DFT results

When AcDyRb2Se4 (P2/m, #10) is calculated with r2SCAN+rVV10 shifted to the HSE06 gap (remark: 4f levels left out), the onset of direct absorption at 1 per μm is 3.23 eV, the theoretical onset above band gap is 0.31 eV, the onset of direct absorption at 10 per μm is 3.54 eV, the direct absorption at 589 nm is 0.00 per μm and the efficiency of an ideal solar cell 0.5 μm thick by direct absorption is 2.5 %.

Measurements on In2Te3 (sphalerite, high-temperature, F-43m) find a band gap of 1.0 eV (298 K, approximate). We ran HSE06 on Bi2Te3-type In2Te3 and found that its theoretical band gap is 0.00 eV.

When Ce2K3Se6Th (C2/m, #12) is calculated with r2SCAN+rVV10, the states at Fermi level with spin-orbit coupling is 0.65 per eV per atom.

When MnO4P (C2/c, #15) is calculated with r2SCAN+U, the electron mass (along b) is 0.82 m_e, the electron mass (at 3° from [101]) is 1.0 m_e and the electron mass (at 9° from [10−1]) is 6.6 m_e.